We ran r²SCAN on the Y<sub>5</sub>Bi<sub>4</sub>Se (110) surface [I4/m] (6.9 Å film) and found that its calculated band gap E<sub>g</sub> is 0.0 eV.